Calculated properties

| crystal | system | method | remark | Mo 3d5/2 core-electron binding energy (CEBE) from EF on a scale anchored to one measured line [eV] | ΔBE(Mo 3d5/2) vs. the substrate peak [eV] |
|---|---|---|---|---|---|
| pristine molybdenum (110) substrate | surface Mo atom (bonded to H and 10 Mo, and to 2 C of the adsorbate; 0.1 Å above the adsorbate-free surface's top heavy atom) beside intact adsorbed butanal, coverage 0.89 per nm² | RPBE ΔSCF on r²SCAN+rVV10 geometries | its lab check passed, but had no case like this | 227.81 | -0.09 |